Calculated properties

With r²SCAN, we obtain for orthorhombic YNiO₃ a bulk modulus of 198 GPa. Calculations on alpha-WB in I41/amd with LDA yield a magnetization M of 0.00 Bohr magnetons per atom. With r²SCAN, we obtain for Mg(BF₄)F in C2/c a ρ of 2.67 g cm⁻³, an energy above the convex hull of competing phases of 16 meV per atom and an E_coh of 5.12 eV/atom. Calculations on Sr₂TmTaO₆ in Imm2 with r²SCAN yield a ρ of 7.25 g cm⁻³ and an energy above the convex hull of competing phases of 51 meV per atom. With r²SCAN, we obtain for LaZnGa in P6₃/mmc a V/N of 23.4 Å³/atom. Calculations on chalcopyrite CdSiP₂ with r2SCAN+rVV10 yield a V/N of 21.0 Å³/atom. Calculations on Ag₂CdSiTe₃Se in Cm with r2SCAN+rVV10 yield a V/N of 29.4 Å³/atom. Calculations on Ba₄Hf₃O₁₀ in I4/mmm with r²SCAN yield a heat of formation of -3.58 eV/atom. Calculations on CuAlSnS₄ in Imma with r²SCAN yield a magnetization M of 0.00 Bohr magnetons per atom. Calculations on LiLuTeS in R3m with r²SCAN yield a shear modulus of 21 GPa and a tensile modulus of 55 GPa. With r2SCAN+rVV10, we obtain for Y₄BSe₃ in R3̄m (remark: the magnetic order is undecided) a maximum local moment m_max of 0.29 μ_B, a magnetization of 0.03 T, an unsigned degree of spin polarisation at E_F of 44 % and an E(lowest non-FM order) − E(FM) of -1 meV per magnetic atom. With a photodiode's simulation (drift-diffusion, with HSE06's gap and AMSET on r2SCAN's bands), we obtain for ZrSi₂O₆ in C2/c (remark: for evenly absorbed light, since the calculation absorbs none) a photodetector bandwidth of 0.35 GHz and a saturation current density J_sat of 85.3 A/cm². Calculations on Ba₂InSbTe₅ in Pnma with r2SCAN+rVV10 yield a shear modulus of 17 GPa and a tensile modulus of 43 GPa. With r²SCAN, we obtain for MnCuSb₂ in P3̄m1 a hyperbolic bandwidth of 0.00 eV, a C* of 7, a CIELAB L* of 86, an a* of -3, a CIELAB b* of 6 and a minimum plasma energy over polarizations of 4.22 eV. Calculations on MgAl₂GeN₄(102) surface in I4̄2m with r²SCAN yield an ionization potential (IP) of 5.13 eV. Calculations on Ca2AsBr in R-3m with r2SCAN+rVV10 yield a heat of formation of -1.80 eV/atom.